Computed values

1. TlHfSe2Cl (010) (No. 11), slab thickness = 11.3 Å: HSE06 mean distance to the closest neighbouring atom 2.577 Å, extent of the slab's atomic coordinates along the surface normal 12.50 Å, shortest nearest-neighbor distance 2.341 Å
2. BaPd2Ge (P63/mmc), (11-20) surface, 10.9 Å film: r2SCAN mean distance to the closest neighbouring atom 2.717 Å, extent of the slab's atomic coordinates along the surface normal 9.249 Å, shortest nearest-neighbor distance 2.504 Å
3. Ca5Ag4Zn (110) (No. 123), slab thickness = 7.8 Å: r2SCAN mean distance to the closest neighbouring atom 3.101 Å, extent of the slab's atomic coordinates along the surface normal 5.203 Å, shortest nearest-neighbor distance 3.032 Å
4. TiCoGa2, (001) thin film, about 9 Å thick, orientation given in the ordered crystal's axes, with indium in place of the outermost gallium: PBEsol mean distance to the closest neighbouring atom 2.477 Å, thickness excluding van der Waals radii 8.982 Å, minimum distance d_min from a substitution site to any atom in the rest of the slab 2.665 Å
5. InSbSe2 (11-20) (No. 166), slab thickness = 14.6 Å: r2SCAN mean distance to the closest neighbouring atom 2.847 Å, extent of the slab's atomic coordinates along the surface normal 12.98 Å, shortest nearest-neighbor distance 2.685 Å
6. Pb4Cd2S3Se3 (010) (No. 12), slab thickness = 6.2 Å: r2SCAN mean distance to the closest neighbouring atom 2.793 Å, extent of the slab's atomic coordinates along the surface normal 3.978 Å, shortest nearest-neighbor distance 2.728 Å
7. Rh2Pt (0001) (No. 164), slab thickness = 13.2 Å: r2SCAN mean distance to the closest neighbouring atom 2.697 Å, extent of the slab's atomic coordinates along the surface normal 11.05 Å, shortest nearest-neighbor distance 2.659 Å
8. Mg2Zr2Ti (110) (No. 139), slab thickness = 4.3 Å: r2SCAN mean distance to the closest neighbouring atom 2.866 Å, extent of the slab's atomic coordinates along the surface normal 2.044 Å, shortest nearest-neighbor distance 2.731 Å